Formula, Space group, Case, Functional, Remark, Result
an adlayer of (CH3)3CN on Si-terminated tetragonal WSi2(112), -, 1.24 nm² cell, rev-vdW-DF2, -, φ (coverage 0.8 nm⁻²) 4.10 eV; Bader net charge per adsorbed species (mean) at 0.8/nm² -1.43 e; φ (coverage 1.6 nm⁻²) 3.71 eV; Bader net charge per adsorbed species (mean) at 1.6/nm² -1.44 e; φ (coverage 2.4 nm⁻²) 3.39 eV; Bader net charge per adsorbed species (mean) at 2.4/nm² -1.45 e
Al on S's site in free-standing monolayer 2H-MoS2, -, -, hybrid DFT (HSE06), such values missed their lab check, (+/0) donor level above the valence band 0.39 eV; (+/0) donor level below the conduction band 1.84 eV; ε(+1/0) vs. vacuum -5.99 eV; (0/−) acceptor level above the valence band 1.56 eV; (0/−) acceptor level below the conduction band 0.66 eV; ε(0/-1) vs. vacuum -4.81 eV
fluorinated m-HfO2(-111) (18.3 F/nm²), -, "one impact of a neutral 25 eV H atom, incident along the normal, aimed at a point 0.1 Å from the highest Hf atom, on a line that passes 0.54 Å from F 1.8 Å above the top and 0.10 Å from Hf at the top, slab at 0 K, at the moment of the greatest force on the projectile", r²SCAN molecular dynamics, "one trajectory, not a mean", "force on the incident particle 83.2 eV/Å; distance from the impinging particle to its closest oxygen neighbor 0.61 Å; depth z of the projectile (z = 0 at the topmost host atom, z > 0 below) -0.49 Å; projectile KE 12.43 eV"
glassy InGaZnO4, -, "O atom (bonded to 3 In; 3.19 Å from the defect) at interstitial H (charge -1; as a hydroxyl; nearest metals Zn at 2.6 Å, Ga at 2.7 Å, In at 2.7 Å, Zn at 2.8 Å and Ga at 2.8 Å)", DFT (r2SCAN), "such values missed their lab check; a learned potential made the glass; metals trap two of the electrons, and in HSE06 such forms are almost never as stable as charge +1", electric quadrupole coupling constant C_Q of the O-17 nucleus 5.37 MHz; asymmetry parameter of the nuclear quadrupole interaction 0.49
reaction Al(C2H5)2* + TiCpCl3* → Al(C2H5)2Cl* + TiCpCl2* on Al-terminated γ-TiAl(110), -, -, harmonic transition-state theory on RPBE//rev-vdW-DF2, "may include the slab's own magnetism; the program warned about an electronic state; only an estimate, as no saddle converged; a reactant or product has no intact minimum", log10 of the backward rate constant in site⁻¹ s⁻¹ at 300 °C and unit coverages 0.8
C in-diffusion at Al-terminated RuAl(100), -, "carbon coverage 1.4 nm⁻², from the most favorable site on the surface to the most favorable one at most 2.15 Å beneath it", BEEF-vdW on rescaled rev-vdW-DF2 geometries, not checked against measurements, overall activation barrier E_a (not ZPE-corrected) 1.62 eV
Al3Sc, Pm-3m, Ti on Sc's site at the coherent twin boundary on (111), DFT (r2SCAN), not checked against measurements; the reference site may not be converged, "E_seg at the site nearest the fault plane, negative for binding 0.050 eV; ΔE_seg (most favorable site near the fault, negative = segregation favored) 0.037 eV; change in fault energy per 1% of sites, estimated for a dilute random solid solution 1.3 mJ/m²"
gas-phase dissociative ionization e⁻ + B(O)Me → BO⁺ + CH3 + 2 e⁻, -, -, CCSD(T)//ωB97X-D3(BJ), not checked against measurements, 0 K thermochemical threshold energy 17.84 eV